Calculated properties

Pt1 Ru4 in Immm, No. 71, lattice parameters set to Ru4Ni values by vdW-DF-cx -> density of states within about 0.2 eV of the Fermi level 0.817 states/eV per atom